We ran MACE-MPA-0 (machine-learned potential) on VCr4Mo2 [#12] and found that its mixing enthalpy with respect to R-3m VMo6 and R-3m VCr6 is 53.30 meV/atom.